Computed values

crystal & space group & case & functional & remark & result \\
\hline
orthorhombic CuGeO$_3$ & - & - & MS-B86bl & not the ground state & largest spin moment on one atom 0.690 μB \\
Rb3LaCl6 & R-3 & Se substituting for Cl, 1 in 18 & AM05 & - & net spin moment of the cell 1 μB; largest spin moment on one atom 0.497 μB \\
Y$_3$O & R$\bar{3}$c & Cl-for-O substitution (Cl$_{O}$), 1 of 8 replaced & PBEsol & doubtful: two programs disagree under PBEsol & substitution energy 3.06 eV \\
NbMo$_3$S$_4$Se$_4$ & Cm & 2D slab, 2L & LDA & - & density of states within about 0.2 eV of the Fermi level 0.347 states/eV per atom \\
HfGe$_4$SiN$_8$ & R3m & neutral N vacancy (V$_{N}$) (next to 4 Ge), relative to the pure elements, supercell of 28 atoms & r2SCAN & - & formation energy 2.93 eV \\
VNi2Ga & P63/mmc & neutral N interstitial, 32-atom cell, from the pure elements & MACE-MPA-0 (machine-learned potential) & - & formation energy -0.50 eV \\
SrGe$_2$I$_3$Br$_3$ & Cm & - & r²SCAN+rVV10 & - & formation energy -1.22 eV per atom \\
Ge$_{13}$Si & R3 & neutral Ge vacancy (V$_{Ge}$) (site 2 of 5), 42-atom supercell, Si-rich conditions & HSE06 & doubtful: it includes the strain energy of another functional's geometry & formation energy 3.41 eV \\
ordered Sr$_{0.5}$Ca$_{0.5}$Te$_2$ & P4/nbm & - & PBEsol+D3 & - & calculated gap between filled and empty levels 0.069 eV \\
MgSn2Sb2 & Cmc21 & (100) surface, 4.7 Å film & r2SCAN & - & electron affinity 3.81 eV \\
(001) NiWO$_4$ surface & P2$_1$/c & film thickness 10.0 Å & HSE06 & - & largest spin moment on one atom 1.727 μB \\
ZrICl & C2/m & 2D slab, thickness 1 layer & r²SCAN+D3(BJ) & - & cleavage energy 0.29 J/m² \\
(111) L12 TaRh$_3$ surface & - & film thickness 6.7 Å & HSE06 & doubtful: it includes the strain energy of another functional's geometry & surface energy 2.76 J/m² \\
HfTiNbPd & P4mm & - & PBEsol & without LO-TO splitting & highest zone-center phonon frequency 248 cm⁻¹ \\
AgS$_2$ & Fmmm & Hg-for-Ag substitution (Hg$_{Ag}$), 1 of 10 replaced & MS1 & doubtful: it includes the strain energy of another functional's geometry & substitution energy 0.62 eV \\
Ca$_2$MgInO & P4/mmm & - & mBEEF & - & formation energy -1.37 eV per atom \\